Task: estimate the LAK on r2SCAN geometries result for an O atom (bonded to 1 In and 2 Ga; 3.21 Å from the defect) at interstitial H (charge +1; as a hydroxyl; nearest metals Ga at 2.5 Å, In at 2.6 Å, Ga at 2.6 Å, In at 2.7 Å and In at 2.9 Å) in amorphous indium gallium oxide with an atomic In:Ga ratio of 1:2 (remark: such values missed their lab check; a learned potential made the glass).
Answer: C_Q (e²qQ/h) of ¹⁷O 5.78 MHz

Task: estimate the r2SCAN meta-GGA result for an O atom (bonded to 4 In; 3.51 Å from the defect) at interstitial H (charge +1; as a hydroxyl; nearest metals Zn at 2.4 Å, In at 2.6 Å, Zn at 2.8 Å, In at 2.9 Å and In at 2.9 Å) in amorphous In-Zn oxide (In:Zn = 2:1) (remark: such values missed their lab check; a learned potential made the glass).
Answer: C_Q (e²qQ/h) of ¹⁷O -2.03 MHz and electric-field-gradient (EFG) asymmetry η 0.50

Task: estimate the r2SCAN meta-GGA result for an O atom (bonded to 1 In and 3 Zn at 1.93 to 2.29 Å) (the higher in coupling of 2 such) in amorphous indium zinc oxide with an atomic In:Zn ratio of 1:5 (quenched, defect-free, sample ID 3) (remark: such values missed their lab check; a learned potential made the glass).
Answer: C_Q (e²qQ/h) of ¹⁷O 2.11 MHz and electric-field-gradient (EFG) asymmetry η 0.47

Q: What does LAK on r2SCAN geometries give for an O atom (bonded to 4 In; 2.50 Å from the defect) at an O vacancy (charge +2; the missing O was bonded to 4 In; nearest metals In at 2.0 Å, In at 2.5 Å, In at 2.9 Å, In at 3.0 Å and Zn at 3.2 Å) in amorphous indium zinc oxide with an atomic In:Zn ratio of 5:1 (remark: such values missed their lab check; a learned potential made the glass; includes a lasting rearrangement of the glass)?
A: The C_Q (e²qQ/h) of ¹⁷O is 1.60 MHz.

Q: What does HSE06 on r2SCAN geometries give for an O atom (bonded to 1 In and 3 Zn; to 2 In and 2 Zn without the defect; 2.64 Å from the defect) at interstitial H (charge -1; as a hydroxyl; nearest metals Zn at 2.2 Å, Zn at 2.4 Å, Zn at 2.5 Å, In at 2.7 Å and In at 2.7 Å) in amorphous indium zinc oxide with an atomic In:Zn ratio of 1:2 (remark: such values missed their lab check; a learned potential made the glass; metals trap two of the electrons, and in HSE06 such forms are almost never as stable as charge +1; includes a lasting rearrangement of the glass)?
A: The C_Q (e²qQ/h) of ¹⁷O is 3.33 MHz.

Q: What does r2SCAN meta-GGA give for an O atom (bonded to 2 In and 2 Zn; 3.75 Å from the defect) at an O vacancy with one H 4.4 Å away (charge -1; as H on metal; the missing O was bonded to 3 In; the metals nearest to the vacant site are In at 1.5 Å, In at 2.2 Å, Ga at 2.5 Å, In at 2.7 Å and In at 3.5 Å) in amorphous In-Ga-Zn oxide (In:Ga:Zn = 3:1:2) (remark: such values missed their lab check; a learned potential made the glass; it may ionize in a larger cell; metals trap two of the electrons, and in HSE06 such forms are almost never as stable as charge +1; includes a lasting rearrangement of the glass)?
A: The C_Q (e²qQ/h) of ¹⁷O is -1.03 MHz and the electric-field-gradient (EFG) asymmetry η is 0.80.

Q: What does LAK on r2SCAN geometries give for an O atom (bonded to 2 In and 2 Ga; 2.81 Å from the defect) at an O vacancy holding two H (charge 0; as two H on metals; the missing O was bonded to 3 In and 1 Ga; nearest metals Ga at 1.9 Å, In at 2.3 Å, In at 2.4 Å, In at 2.8 Å and Zn at 3.3 Å) in reduced-density amorphous InGaZnO4 (ρ = 5.53 g cm⁻³) (remark: such values missed their lab check; a learned potential made the glass; includes a lasting rearrangement of the glass)?
A: The C_Q (e²qQ/h) of ¹⁷O is 3.34 MHz.

Task: estimate the HSE06 on r2SCAN geometries result for an O atom (bonded to 3 In and 1 Ga at 1.96 to 2.32 Å) in amorphous In-Ga oxide (In:Ga = 2:1) (defect-free, quenched sample 7) (remark: such values missed their lab check; a learned potential made the glass).
Answer: C_Q (e²qQ/h) of ¹⁷O -2.88 MHz

Q: What does HSE06 on r2SCAN geometries give for an O atom (bonded to 1 In and 3 Zn; 3.42 Å from the defect) at interstitial H (charge -1; as a hydroxyl; nearest metals In at 2.5 Å, Zn at 2.5 Å, Zn at 2.6 Å, Zn at 2.6 Å and Zn at 2.7 Å) in amorphous indium zinc oxide with an atomic In:Zn ratio of 1:3 (remark: such values missed their lab check; a learned potential made the glass; it may ionize in a larger cell; metals trap two of the electrons, and in HSE06 such forms are almost never as stable as charge +1; includes a lasting rearrangement of the glass; the sign means little, as η is near 1)?
A: The C_Q (e²qQ/h) of ¹⁷O is 2.72 MHz.

Q: What does r2SCAN meta-GGA give for an O atom (bonded to 3 Ga; 2.86 Å from the defect) at an O vacancy holding one H (charge +1; as H on metal; the missing O was bonded to 2 Ga and 1 Zn; nearest metals Ga at 1.6 Å, Zn at 2.3 Å, Ga at 2.8 Å, Ga at 2.8 Å and Ga at 3.2 Å) in amorphous gallium zinc oxide with an atomic Ga:Zn ratio of 5:1 (remark: such values missed their lab check; a learned potential made the glass)?
A: The C_Q (e²qQ/h) of ¹⁷O is 6.09 MHz and the electric-field-gradient (EFG) asymmetry η is 0.34.

Q: What does HSE06 on r2SCAN geometries give for an O atom (bonded to 3 In; 3.74 Å from the defect) at interstitial H (charge +1; as a hydroxyl; nearest metals Zn at 2.5 Å, In at 2.8 Å, In at 2.9 Å, In at 3.0 Å and In at 3.0 Å) in In-Ga-Zn oxide (amorphous, 10:1:1 metal atomic ratio) (remark: such values missed their lab check; a learned potential made the glass; the structure isn't a minimum in HSE06; includes a lasting rearrangement of the glass)?
A: The C_Q (e²qQ/h) of ¹⁷O is 5.98 MHz.

Task: estimate the LAK on r2SCAN geometries result for an O atom (bonded to 3 In and 1 Zn; 2.46 Å from the defect) at an O vacancy holding two H (charge 0; as two H on metals; the missing O was bonded to 1 In and 2 Ga; nearest metals Ga at 2.0 Å, Ga at 2.2 Å, In at 2.7 Å, In at 3.4 Å and In at 3.6 Å) in In-Ga-Zn oxide (amorphous, 3:1:1 metal atomic ratio) (remark: such values missed their lab check; a learned potential made the glass; the sign means little, as η is near 1).
Answer: C_Q (e²qQ/h) of ¹⁷O 2.57 MHz

Q: What does r2SCAN meta-GGA give for an O atom (bonded to 3 In and 1 Zn; 2.30 Å from the defect) at two interstitial H from a split H2 (charge 0; as one H on metal and a hydroxyl; the metals nearest to either H are Zn at 1.7 Å, Zn at 2.0 Å, In at 2.5 Å, In at 2.6 Å and In at 2.6 Å) in In-Ga-Zn oxide (amorphous, 5:1:3 metal atomic ratio) (remark: such values missed their lab check; a learned potential made the glass)?
A: The C_Q (e²qQ/h) of ¹⁷O is 3.07 MHz and the electric-field-gradient (EFG) asymmetry η is 0.54.

Task: estimate the HSE06 on r2SCAN geometries result for an O atom (bonded to 2 Ga and 1 Zn at 1.82 to 1.98 Å) (the lower in coupling of 2 such) in amorphous gallium zinc oxide with an atomic Ga:Zn ratio of 2:1 (quenched, defect-free, sample ID 3) (remark: such values missed their lab check; a learned potential made the glass; the sign means little, as η is near 1).
Answer: C_Q (e²qQ/h) of ¹⁷O -4.30 MHz

Q: What does LAK on r2SCAN geometries give for an O atom (bonded to 1 In and 2 Ga; 3.16 Å from the defect) at an O vacancy with one H 2.6 Å away (charge -1; as H on metal; the missing O was bonded to 3 In; the metals nearest to the vacant site are In at 1.6 Å, In at 2.2 Å, In at 2.5 Å, In at 2.8 Å and Ga at 3.0 Å) in amorphous indium gallium oxide with an atomic In:Ga ratio of 3:1 (remark: such values missed their lab check; a learned potential made the glass; it may ionize in a larger cell; metals trap two of the electrons, and in HSE06 such forms are almost never as stable as charge +1)?
A: The C_Q (e²qQ/h) of ¹⁷O is 5.63 MHz.

Task: estimate the LAK on r2SCAN geometries result for an O atom (bonded to 4 Zn; 3.07 Å from the defect) at interstitial H (charge +1; as a hydroxyl; nearest metals Zn at 2.5 Å, Zn at 2.5 Å, Zn at 2.6 Å, In at 2.7 Å and In at 3.2 Å) in In-Ga-Zn oxide (amorphous, 2:1:3 metal atomic ratio) (remark: such values missed their lab check; a learned potential made the glass; includes a lasting rearrangement of the glass).
Answer: C_Q (e²qQ/h) of ¹⁷O 2.17 MHz

Q: What does r2SCAN meta-GGA give for an O atom (bonded to 3 In and 1 Zn at 2.02 to 2.39 Å) in In-Ga-Zn oxide (amorphous, 4:1:1 metal atomic ratio) (quenched, defect-free, sample ID 6) (remark: such values missed their lab check; a learned potential made the glass)?
A: The C_Q (e²qQ/h) of ¹⁷O is -3.30 MHz and the electric-field-gradient (EFG) asymmetry η is 0.68.

Q: What does HSE06 on r2SCAN geometries give for an O atom (bonded to 2 In and 2 Zn at 1.94 to 2.17 Å) in amorphous indium zinc oxide with an atomic In:Zn ratio of 1:1 (quenched, defect-free, sample ID 6) (remark: such values missed their lab check; a learned potential made the glass)?
A: The C_Q (e²qQ/h) of ¹⁷O is 3.38 MHz.

Task: estimate the r2SCAN meta-GGA result for an O atom (bonded to 3 In and 1 Ga; 3.09 Å from the defect) at an O vacancy (charge 0; the missing O was bonded to 1 In and 2 Ga; nearest metals Ga at 1.5 Å, In at 1.6 Å, Ga at 2.6 Å, Ga at 3.3 Å and In at 3.4 Å) in amorphous indium gallium oxide with an atomic In:Ga ratio of 1:1 (remark: such values missed their lab check; a learned potential made the glass).
Answer: C_Q (e²qQ/h) of ¹⁷O -1.88 MHz and electric-field-gradient (EFG) asymmetry η 0.83

Q: What does r2SCAN meta-GGA give for an O atom (bonded to 2 Ga and 2 Zn at 1.92 to 2.04 Å) in amorphous Ga-Zn oxide (Ga:Zn = 1:2) (defect-free, quenched sample 6) (remark: such values missed their lab check; a learned potential made the glass)?
A: The C_Q (e²qQ/h) of ¹⁷O is 1.64 MHz and the electric-field-gradient (EFG) asymmetry η is 0.15.

Task: estimate the HSE06 on r2SCAN geometries result for an O atom (bonded to 2 Ga and 1 Zn; 2.67 Å from the defect) at an O vacancy holding two H (charge 0; as two H on metals; the missing O was bonded to 2 Ga and 1 Zn; nearest metals Ga at 1.7 Å, Ga at 2.9 Å, Ga at 3.1 Å, Zn at 3.6 Å and Ga at 3.7 Å) in amorphous Ga-Zn oxide (Ga:Zn = 1:1) (remark: such values missed their lab check; a learned potential made the glass; includes a lasting rearrangement of the glass).
Answer: C_Q (e²qQ/h) of ¹⁷O 5.54 MHz

Task: estimate the LAK on r2SCAN geometries result for an O atom (bonded to 1 Ga and 2 Zn; 3.63 Å from the defect) at interstitial H (charge -1; as a hydroxyl; nearest metals Zn at 2.3 Å, Zn at 2.3 Å, Ga at 2.4 Å, Zn at 2.4 Å and Zn at 2.6 Å) in amorphous gallium zinc oxide with an atomic Ga:Zn ratio of 1:5 (remark: such values missed their lab check; a learned potential made the glass; it may ionize in a larger cell; metals trap two of the electrons, and in HSE06 such forms are almost never as stable as charge +1).
Answer: C_Q (e²qQ/h) of ¹⁷O 3.98 MHz

Task: estimate the HSE06 on r2SCAN geometries result for an O atom (bonded to 3 Ga; 3.59 Å from the defect) at an O vacancy (charge 0; the missing O was bonded to 3 Ga; nearest metals Ga at 1.4 Å, Ga at 1.8 Å, Ga at 2.2 Å, Ga at 2.8 Å and Ga at 3.0 Å) in non-crystalline Ga2O3 (remark: such values missed their lab check; a learned potential made the glass).
Answer: C_Q (e²qQ/h) of ¹⁷O 4.80 MHz

Task: estimate the HSE06 on r2SCAN geometries result for an O atom (bonded to 2 In, 1 Ga and 1 Zn; 3.25 Å from the defect) at interstitial H (charge -1; as a hydroxyl; nearest metals Ga at 2.3 Å, Ga at 2.6 Å, Zn at 2.6 Å, Ga at 2.7 Å and In at 2.9 Å) in In-Ga-Zn oxide (amorphous, 3:2:1 metal atomic ratio) (remark: such values missed their lab check; a learned potential made the glass; it may ionize in a larger cell; metals trap two of the electrons, and in HSE06 such forms are almost never as stable as charge +1).
Answer: C_Q (e²qQ/h) of ¹⁷O 3.88 MHz